Simulation summary

Q: What does harmonic transition-state theory on optB88-vdW//rev-vdW-DF2 give for the elementary step N$_2$O* → N$_2$* + O* on CO-covered Mo(110) with 10.7 preadsorbed CO per nm² (1.12 nm² surface supercell) (remark: the same calculation in rev-vdW-DF2 missed its lab check on clean surfaces' barriers; an adsorbed state may be short-lived; the layer rearranges into a higher form than its reference, and a lower one may exist)?
A: The log10 k$_f$(200 °C) in s⁻¹ is 12.2, the log10 k$_f$(300 °C) in s⁻¹ is 12.4 and the log10 k$_f$(400 °C) in s⁻¹ is 12.5.

Q: What does harmonic transition-state theory on optB88-vdW//rev-vdW-DF2 give for the reaction BH3* + F* → BH2* + HF* on Ru(0001) precovered with 11.8 F per nm² (1.02 nm² cell) (remark: the same calculation in rev-vdW-DF2 missed its lab check on clean surfaces' barriers; only an estimate, as no saddle converged)?
A: The log10 of the forward rate constant in s⁻¹ at 200 °C, per site at unit coverages is -1.9, the log10 of the forward rate constant in s⁻¹ at 300 °C, per site at unit coverages is 0.7 and the log10 of the forward rate constant in s⁻¹ at 400 °C, per site at unit coverages is 2.6.